Computed values

| Compound | Symmetry | Functional | Heat of formation [eV atom⁻¹] |
|---|---|---|---|
| triclinic Y₃SiTe₆ | P1̄, triclinic | r²SCAN+rVV10 | -1.3 |
| orthorhombic Cu₂TlF₇ | Imma, orthorhombic | r²SCAN+rVV10 | -1.9 |